DFT results

HSE06 on r²SCAN+rVV10 geometries predicts that Hf0.5Zr0.5O2 in the polar orthorhombic Pca2_1 phase ((111) layer, 0% biaxial strain, one quasi-random Hf16Zr16O64 structure, lowest polarization-inversion path found with no constraint on the path, 32 formula units) has a theoretical band gap (at the transition state) of 5.72 eV.
DFT-r2SCAN predicts that a Zn atom (bonded to 5 O at 1.96 to 2.21 Å) in a-In–Ga–Zn–O with cation ratio In:Ga:Zn = 3:1:2 (sample 4, generated by quenching, no defect introduced) (remark: such values missed their lab check; a learned potential made the glass) has a quadrupole coupling C_Q of ⁶⁷Zn of -20.5 MHz and a field-gradient asymmetry η of 0.22.
DFT-HSE06 predicts that a Sn_i center in m-hafnium(IV) oxide (at the energy minimum of the migration path) (remark: a rival form or path lies close; not checked against measurements) has a lowest principal value of the elastic dipole (positive if it expands the crystal) (charge +4, Fermi level at the valence band top) of 1.7 eV, a middle principal value of the elastic dipole (positive if it expands the crystal) (charge +4, Fermi level at the valence band top) of 26.4 eV and a highest principal value of the elastic dipole (positive if it expands the crystal) (charge +4, Fermi level at the valence band top) of 36.7 eV.
LAK predicts that SrGaSn [#194] (geometry optimized at the r²SCAN level) has a product ρλ of resistivity and mean free path (constant mean free path, along a) of 105 ×10⁻¹⁶ Ω m², a product ρλ of resistivity and mean free path (constant mean free path, along c) of 49.8 ×10⁻¹⁶ Ω m² and a product ρλ of resistivity and mean free path (constant mean free path, from the conductivity's mean over directions) of 76.8 ×10⁻¹⁶ Ω m².
vdW-DF2 predicts that hexafluorobutadiene adsorbed on bare Pt(111) (not dissociated, surface concentration 0.94E14 cm-2) has a shortest bond from adsorbate C to surface Pt of 2.08 Å.
DFT-r2SCAN gives a Zn atom (bonded to 4 O and 1 H; to 4 O without the defect; 1.59 Å from the defect) at an O vacancy holding one H (charge +1; as H on metal; the missing O was bonded to 1 In, 1 Ga and 2 Zn; nearest metals Zn at 1.6 Å, In at 2.0 Å, Ga at 2.5 Å, Zn at 3.1 Å and Zn at 3.3 Å) in a-In–Ga–Zn–O with cation ratio In:Ga:Zn = 1:1:2 (remark: such values missed their lab check; a learned potential made the glass; includes a lasting rearrangement of the glass; the sign means little, as η is near 1) a quadrupole coupling C_Q of ⁶⁷Zn of 16.3 MHz and a field-gradient asymmetry η of 0.95.
transition-state theory on rev-vdW-DF2//r²SCAN+rVV10 gives tetrakis(tert-butoxo)hafnium adsorbed on a full inhibitor layer of bis(dimethylamino)dimethylsilane (bound by SiMe2(NMe2)2 → SiC6H17N2* + ½ H2; 1.9 per nm²), less one molecule per cell, on clean (0001) surface of ruthenium (supercell area of 1.57 nm²) (remark: not checked against measurements; with estimated vibrations) a Arrhenius activation energy of molecular desorption (250 °C) of 1.08 eV, a log10 of the rate constant of molecular desorption in s⁻¹ (150 °C) of 7.9, a log10 of the rate constant of molecular desorption in s⁻¹ (250 °C) of 10.4 and a log10 of the rate constant of molecular desorption in s⁻¹ (350 °C) of 12.1.
rev-vdW-DF2 gives the band of the Ge-H stretch of GeH3 bonded to Si (mixed with the Si-H stretch of SiH bonded to three Si; one mode per cell) at the reacting site before the step GeH3* → GeH* + H2(g) (at two bonded surface atoms (Si-GeH3 and Si-H)) on otherwise H-saturated Si(110) surface (simulation cell of 1.3 nm²) (remark: not checked against measurements) an infrared intensity (per cell, field normal to the surface) of 7.8 km/mol.
PBEsol + harmonic transition-state theory on rescaled r²SCAN geometries and vibrations gives diffusion of interstitial Cl in tantalum(IV) carbide (TaC) [#225] (at rest Cl takes a site of C and pushes that atom out, under 1 bar of Cl2, as if the solution stayed dilute and no compound formed) (remark: not checked against measurements; the small cell strains the interstitial, raising its energy; the small cell strains the saddle, raising its energy; a lower path may have been missed) a log10 of the permeability in atoms/(m s) (100 °C) of -138.2, a log10 of the permeability in atoms/(m s) (400 °C) of -68.8 and a log10 of the permeability in atoms/(m s) (800 °C) of -36.6.
optB88-vdW//r²SCAN+rVV10 gives the reaction SiMe3(NHSiMe3) → Si2C5H16N* + CH3* (SiMe3(NHSiMe3) = hexamethyldisilazane) on bare W(110) (1.13 nm² cell) (remark: r2SCAN+rVV10 missed its lab check on barriers) an activation barrier (from the adsorbed state) of 0.60 eV and a transition-state energy (relative to the separated reactants) of -0.17 eV.
transition-state theory on r²SCAN+rVV10 gives one HCl molecule in SiO2 in non-crystalline form (at the bottleneck of one simulation cell, within a ring of 7 Si and 7 O, centered 2.1 Å from the nearest atom of the unperturbed glass, shortest contact H···O 2.06 Å) (remark: not checked against measurements; a learned potential made the glass; uncertain by an order of magnitude or more; a real film may be far more permeable) a log10 of the permeability in mol/(m s Pa) (that cell's, dilute gas, 200 °C) of -27.0, a log10 of the permeability in mol/(m s Pa) (that cell's, dilute gas, 400 °C) of -23.5 and a log10 of the permeability in mol/(m s Pa) (that cell's, dilute gas, 900 °C) of -19.8.
transition-state theory on r²SCAN+rVV10 gives the reaction [C6H5N]H* + MoF6 → [C6H5N]MoF5* + HF at a full inhibitor layer of aniline (bound by aniline → C6H6N* + ½ H2; 4.5 per nm²) on bare TiN(100) slab (1.78 nm² surface unit cell, gas-phase pressure of 10 Pa) (remark: not checked against measurements; from a constrained structure, not a true saddle; the adsorbed precursor is ionized, so this holds only at about one per cell; the top may be a constrained point on the way into the layer; with estimated vibrations) a log10 of the prefactor of the reaction from the adsorbed state in s⁻¹ (400 °C) of 12.2 and a log10 of the rate constant of the reaction from the adsorbed state in s⁻¹ (400 °C) of -0.7.